Calculated properties

[r2SCAN meta-GGA] Hf4Pb2C3 (space group R-3m): formation energy = -0.81 eV per atom